Calculated properties

Task: estimate the r2SCAN+D4 result for BiSb3Te3 [R-3m].
Answer: G 19 GPa and elastic modulus (E) 48 GPa

Task: estimate the r²SCAN result for ordered Hg0.25Cd0.75 [P63/mmc, hexagonal].
Answer: G 12 GPa and elastic modulus (E) 32 GPa

Q: What does r²SCAN give for KNaO [P4/nmm, tetragonal]?
A: The G is 19 GPa and the elastic modulus (E) is 50 GPa.

Task: estimate the r²SCAN result for BaCu2Se2 [I4/mmm, tetragonal].
Answer: G 22 GPa and elastic modulus (E) 60 GPa

Task: estimate the r²SCAN result for Ba7Sr8Pb(O2)16 [P1, triclinic].
Answer: G 31 GPa and elastic modulus (E) 82 GPa

Task: estimate the r2SCAN+rVV10 result for Pb23Sn8NbTe32 [Cm, monoclinic].
Answer: G 23 GPa and elastic modulus (E) 57 GPa

Q: What does r²SCAN give for Fe2Al3Si [Fd-3m]?
A: The G is 94 GPa and the elastic modulus (E) is 229 GPa.

Q: What does GGA-PBEsol give for SrRh3Sb2 [C2/m, monoclinic]?
A: The G is 53 GPa and the elastic modulus (E) is 140 GPa.

Task: estimate the r²SCAN result for GdHg3 [P63/mmc, hexagonal].
Answer: G 17 GPa and elastic modulus (E) 47 GPa

Task: estimate the r²SCAN result for Sc4V23HgGe24 [C2, monoclinic].
Answer: G 97 GPa and elastic modulus (E) 235 GPa

Task: estimate the r²SCAN result for Hf2Zn3Al [R-3m, rhombohedral].
Answer: G 79 GPa and elastic modulus (E) 196 GPa

Q: What does r²SCAN give for Zr4Zn2O [C2/m, monoclinic]?
A: The G is 72 GPa and the elastic modulus (E) is 182 GPa.

Q: What does r²SCAN give for Tc3CoRu9 [Pm, monoclinic]?
A: The G is 116 GPa and the elastic modulus (E) is 306 GPa.

Task: estimate the r²SCAN result for Fe2Ir [Cmcm, orthorhombic].
Answer: G 103 GPa and elastic modulus (E) 268 GPa

Task: estimate the r2SCAN+rVV10 result for Nd5Te7 [C2/m].
Answer: G 24 GPa and elastic modulus (E) 61 GPa

Task: estimate the r²SCAN result for NdAg2Zn3 [P6/mmm, hexagonal].
Answer: G 40 GPa and elastic modulus (E) 105 GPa

Q: What does r²SCAN give for MnAl3 [I4/mmm, tetragonal]?
A: The G is 72 GPa and the elastic modulus (E) is 166 GPa.

Task: estimate the r²SCAN result for ThPtAl4 [Cmcm, orthorhombic].
Answer: G 67 GPa and elastic modulus (E) 166 GPa

Q: What does r²SCAN give for CuBe4Cd3Sn8P16 [I-4]?
A: The G is 37 GPa and the elastic modulus (E) is 95 GPa.

Task: estimate the r2SCAN+rVV10 result for Pb23CrSn8Te32 [Cm, monoclinic].
Answer: G 24 GPa and elastic modulus (E) 59 GPa

Task: estimate the r²SCAN result for Zr6NiGa2 [P-62m, hexagonal].
Answer: G 56 GPa and elastic modulus (E) 143 GPa

Task: estimate the r2SCAN+rVV10 result for Ni5AsSe2 [I4/mmm].
Answer: G 30 GPa and elastic modulus (E) 77 GPa

Q: What does r²SCAN give for YHf4N4 [I4/m, tetragonal]?
A: The G is 137 GPa and the elastic modulus (E) is 339 GPa.

Task: estimate the r²SCAN result for Dy3SiS2 [Immm, orthorhombic].
Answer: G 60 GPa and elastic modulus (E) 147 GPa